DFT results

triclinic C12H13O9Rb [P-1, triclinic] by r2SCAN+rVV10 -> calculated E_gap 4.47 eV
tetragonal CaCl2I2K2 [I4/mmm, tetragonal] by HSE06 -> calculated E_gap 5.10 eV
tetragonal CsNa2S4Sb [I-42m, tetragonal] by HSE06 -> calculated E_gap 3.56 eV
orthorhombic Cu4Ge3O12Si [Pmm2, orthorhombic] by HSE06 -> calculated E_gap 4.11 eV